Computed values

1T-NbTe₂ was studied in vdW-DF3-opt2, where its E_f equals -0.42 eV atom⁻¹. Within r2SCAN, BaAg₂S₂ in I4₁/amd is found to have an E_f of -1.07 eV atom⁻¹.